1. C3H9Br2IS [C2/c]: PBEsol E_form -0.28 eV/atom
2. MnFeHfGa2 [I-4m2]: PBEsol E_form -0.22 eV/atom
3. Sn6Ge5Si5 [P3m1]: r²SCAN E_form 0.12 eV/atom
4. TiNiGe [P4/nmm]: MACE-MPA-0 (machine-learned potential) E_form -0.61 eV/atom
5. PbSnCdTe3 [Imm2]: PBEsol E_form -0.29 eV/atom
6. PbZn4Te5 [I-4m2]: AM05 (remark: doubtful: it includes the strain energy of another functional's geometry) E_form -0.33 eV/atom
7. Sr2PtNiO6 [R-3]: PBEsol E_form -1.57 eV/atom
8. In4B2P5Sb [P3m1]: PBEsol E_form 0.19 eV/atom
9. KTlZn2Bi2 [P-3m1]: r2SCAN-L E_form -0.16 eV/atom
10. NaGeSb [P63mc]: LDA E_form -0.19 eV/atom
11. Fe5In [P-3m1]: SCAN E_form 0.03 eV/atom
12. Ga4Al3SbAs6 [R3m]: SevenNet-l3i5+D3(BJ) (machine-learned potential) E_form -0.31 eV/atom
13. Ba2N [R-3m]: optB88-vdW (remark: doubtful: it includes the strain energy of another functional's geometry) E_form -0.59 eV/atom
14. ZrScB4 [P6/mmm]: WC (remark: doubtful: it includes the strain energy of another functional's geometry) E_form -0.98 eV/atom
15. Bi2PS [R-3m]: RPA@r2SCAN E_form -0.05 eV/atom
16. Pt7Al3 [C2/m]: MS-B86bl (remark: doubtful: it includes the strain energy of another functional's geometry) E_form -0.83 eV/atom
17. Ca2AgSbS4 [Imma], Imma-ordered, unlike-pair fraction 46%: PBEsol E_form -1.12 eV/atom
18. Ca3PdGa3Ge2 [P-62m]: r²SCAN E_form -0.69 eV/atom
19. InAlO3 [Pm-3m]: LDA (remark: doubtful: it includes the strain energy of another functional's geometry) E_form -2.16 eV/atom
20. KCuF6 [R-3]: PET-MAD-S 1.6 (machine-learned potential) E_form -1.64 eV/atom
21. RbLuTe2 [P63/mmc]: LDA E_form -1.33 eV/atom
22. RhCu2Al3 [P-3m1]: LDA E_form -0.52 eV/atom
23. Ba2NbIrO6 [Fm-3m]: SevenNet-l3i5 (machine-learned potential) E_form -2.26 eV/atom
24. Ir4Hg3Si [I4/mmm]: r²SCAN E_form 0.38 eV/atom
25. UPt2In [Fm-3m]: HSE06 (remark: not the ground state; doubtful: it includes the strain energy of another functional's geometry) E_form -0.81 eV/atom
26. KRuO3 [R-3]: LDA (remark: doubtful: it includes the strain energy of another functional's geometry) E_form -1.60 eV/atom
27. Ta4MnRu [Pmmn]: PET-OMat-S (machine-learned potential) E_form -0.22 eV/atom
28. KCaHf2O6 [Cmmm]: LDA (remark: doubtful: it includes the strain energy of another functional's geometry) E_form -3.34 eV/atom
29. Hg2Zn5Se2Te5 [R3m]: HSE06 (remark: doubtful: it includes the strain energy of another functional's geometry) E_form -0.53 eV/atom
30. In3Al2PSb4 [Cm]: r²SCAN E_form -0.28 eV/atom
31. Ti3Ru [Immm]: RPA@PBEsol (remark: doubtful: it includes the strain energy of another functional's geometry) E_form -0.37 eV/atom
32. TaNbN2 [Pmm2], Pmm2-ordered, unlike-pair fraction 25%: PBEsol E_form -1.37 eV/atom